With DFT-LDA, we obtain for trigonal B3As2Sb in P3m1 a calculated band gap of 0.66 eV.
Calculations on tetragonal Pt2CoIn in P4/mmm with r2SCAN meta-GGA yield a calculated band gap of 0.00 eV.